Task: estimate the r2SCAN+rVV10 result for NpCsSeS (P3̄m1).
Answer: VBM-referenced center of mass of the occupied Se 4p partial DOS -3.16 eV, number of 3p electrons per sulfur atom in filled states 4.8 and VBM-referenced center of mass of the occupied S 3p partial DOS -3.42 eV

Task: estimate the r2SCAN+rVV10 result for ThNaKCl₆ (P3̄1c).
Answer: VBM-referenced center of mass of the occupied Cl 3p partial DOS -0.80 eV

Task: estimate the r2SCAN+U result for In₂CeKBr₆ (R3).
Answer: VBM-referenced center of mass of the occupied In 5s partial DOS -2.38 eV, number of 5p electrons per indium atom in filled states 0.8, number of 4p electrons per bromine atom in filled states 5.4 and VBM-referenced center of mass of the occupied Br 4p partial DOS -2.30 eV

Q: What does r2SCAN+rVV10 give for RbTlAu2Se2 (Amm2)?
A: The VBM-referenced center of mass of the occupied Au 5d partial DOS is -3.53 eV, the number of 4p electrons per selenium atom in filled states is 4.7 and the VBM-referenced center of mass of the occupied Se 4p partial DOS is -2.51 eV.

Q: What does r2SCAN+rVV10 give for CsTlMgBr4 (P21/m)?
A: The VBM-referenced center of mass of the occupied Br 4p partial DOS is -1.37 eV.

Q: What does r2SCAN+rVV10 give for Pb4AtBr7 (P3m1)?
A: The VBM-referenced center of mass of the occupied Br 4p partial DOS is -2.06 eV.

Q: What does r2SCAN+rVV10 give for ZnGdRbSe₃ (Cmcm)?
A: The VBM-referenced center of mass of the occupied Zn 3d partial DOS is -6.40 eV, the number of 4p electrons per selenium atom in filled states is 4.9 and the VBM-referenced center of mass of the occupied Se 4p partial DOS is -1.71 eV.

Task: estimate the r2SCAN+rVV10 result for As₂TeSe₂ (C2/m).
Answer: VBM-referenced center of mass of the occupied Te 5p partial DOS -2.63 eV, number of 4p electrons per selenium atom in filled states 4.3 and VBM-referenced center of mass of the occupied Se 4p partial DOS -2.84 eV

Q: What does r2SCAN+rVV10 give for K2ZnSiSe4 (Fddd)?
A: The VBM-referenced center of mass of the occupied Se 4p partial DOS is -1.85 eV.

Q: What does r2SCAN+rVV10 give for TlAtBr₂ (R3̄m)?
A: The VBM-referenced center of mass of the occupied Br 4p partial DOS is -2.50 eV.

Task: estimate the r2SCAN+rVV10 result for CaTl₃K₃I₈ (R3̄m).
Answer: VBM-referenced center of mass of the occupied I 5p partial DOS -1.33 eV

Q: What does r2SCAN+rVV10 give for InRb₃S₃ (C2/m)?
A: The VBM-referenced center of mass of the occupied S 3p partial DOS is -0.85 eV.

Task: estimate the r2SCAN+rVV10 result for CdGdRbS₃ (Cmcm).
Answer: VBM-referenced center of mass of the occupied Cd 4d partial DOS -7.77 eV, number of 3p electrons per sulfur atom in filled states 5.0 and VBM-referenced center of mass of the occupied S 3p partial DOS -1.53 eV

Q: What does r2SCAN+rVV10 give for SrLaCuTe3 (Cmcm)?
A: The VBM-referenced center of mass of the occupied Te 5s partial DOS is -10.64 eV, the number of 5p electrons per tellurium atom in filled states is 4.9 and the VBM-referenced center of mass of the occupied Te 5p partial DOS is -2.25 eV.

Task: estimate the r2SCAN+U result for Np₂NaKBr₈ (P1̄).
Answer: VBM-referenced center of mass of the occupied Br 4p partial DOS -2.38 eV

Q: What does r2SCAN+rVV10 give for K2TlSbCl6 (R3)?
A: The VBM-referenced center of mass of the occupied Sb 5s partial DOS is -7.54 eV, the number of 5p electrons per antimony atom in filled states is 1.9, the number of 3p electrons per chlorine atom in filled states is 5.5 and the VBM-referenced center of mass of the occupied Cl 3p partial DOS is -2.66 eV.

Task: estimate the r2SCAN+rVV10 result for KLaIn2Br6 (R3).
Answer: VBM-referenced center of mass of the occupied In 5s partial DOS -2.12 eV, number of 5p electrons per indium atom in filled states 0.8, number of 4p electrons per bromine atom in filled states 5.4 and VBM-referenced center of mass of the occupied Br 4p partial DOS -2.12 eV

Q: What does r2SCAN+rVV10 give for CuPt-ordered In₂AsP?
A: The VBM-referenced center of mass of the occupied As 4p partial DOS is -2.50 eV, the number of 3p electrons per phosphorus atom in filled states is 3.8 and the VBM-referenced center of mass of the occupied P 3p partial DOS is -2.77 eV.

Q: What does r2SCAN+rVV10 give for HgLaKBr₆ (P3̄1c)?
A: The VBM-referenced center of mass of the occupied Hg 5d partial DOS is -5.18 eV, the number of 4p electrons per bromine atom in filled states is 5.5 and the VBM-referenced center of mass of the occupied Br 4p partial DOS is -1.09 eV.

Task: estimate the r²SCAN result for SnZnSr₂S₅ (Cmc2₁).
Answer: VBM-referenced center of mass of the occupied S 3p partial DOS -1.93 eV

Task: estimate the r2SCAN+rVV10 result for Sn₂Cs₃Cl₇ (I4/mmm).
Answer: VBM-referenced center of mass of the occupied Cl 3p partial DOS -3.95 eV

Task: estimate the r2SCAN+rVV10 result for BeRb₂SiTe₄ (Fddd).
Answer: VBM-referenced center of mass of the occupied Te 5p partial DOS -1.96 eV

Q: What does r2SCAN+rVV10 give for ThAlTlS₄ (P2₁/m)?
A: The VBM-referenced center of mass of the occupied Th 5f partial DOS is -1.56 eV, the number of 3p electrons per sulfur atom in filled states is 4.6 and the VBM-referenced center of mass of the occupied S 3p partial DOS is -2.00 eV.

Task: estimate the r2SCAN+rVV10 result for SnAcKBr₆ (P4₂nm).
Answer: VBM-referenced center of mass of the occupied Sn 5s partial DOS -4.61 eV, number of 5p electrons per tin atom in filled states 1.4, number of 4p electrons per bromine atom in filled states 5.4 and VBM-referenced center of mass of the occupied Br 4p partial DOS -1.82 eV

Task: estimate the r2SCAN+rVV10 result for Cd2Ge2As3P (C2).
Answer: VBM-referenced center of mass of the occupied As 4s partial DOS -10.90 eV, number of 4p electrons per arsenic atom in filled states 3.9, VBM-referenced center of mass of the occupied As 4p partial DOS -2.80 eV, number of 3p electrons per phosphorus atom in filled states 4.0 and VBM-referenced center of mass of the occupied P 3p partial DOS -3.13 eV

Task: estimate the r2SCAN+rVV10 result for Cs2ThCl6 (P-3m1).
Answer: VBM-referenced center of mass of the occupied Cl 3p partial DOS -0.95 eV

Q: What does r2SCAN+rVV10 give for NpSr₂Rb₃Se₆ (C2/m)?
A: The VBM-referenced center of mass of the occupied Se 4p partial DOS is -1.27 eV.

Q: What does r²SCAN give for ZnLa₂BaS₅ (I4/mcm)?
A: The VBM-referenced center of mass of the occupied Zn 3d partial DOS is -6.39 eV, the number of 3p electrons per sulfur atom in filled states is 5.0 and the VBM-referenced center of mass of the occupied S 3p partial DOS is -1.97 eV.

Q: What does r²SCAN give for AgCrHfS4 (P2/m)?
A: The VBM-referenced center of mass of the occupied S 3p partial DOS is -3.10 eV.

Q: What does r2SCAN+rVV10 give for LuRbSe₂ (R3̄m)?
A: The VBM-referenced center of mass of the occupied Se 4p partial DOS is -1.75 eV.

Task: estimate the r²SCAN result for Cr₄InCuSe₈ (F4̄3m).
Answer: VBM-referenced center of mass of the occupied Cr 3d partial DOS -2.28 eV, number of 4p electrons per selenium atom in filled states 4.6 and VBM-referenced center of mass of the occupied Se 4p partial DOS -3.11 eV

Q: What does r2SCAN+rVV10 give for ScBi₂K₃Te₆ (C2/m)?
A: The VBM-referenced center of mass of the occupied Sc 3d partial DOS is -1.55 eV, the number of 5s electrons per tellurium atom in filled states is 1.8, the VBM-referenced center of mass of the occupied Te 5s partial DOS is -10.00 eV, the number of 5p electrons per tellurium atom in filled states is 4.8 and the VBM-referenced center of mass of the occupied Te 5p partial DOS is -1.51 eV.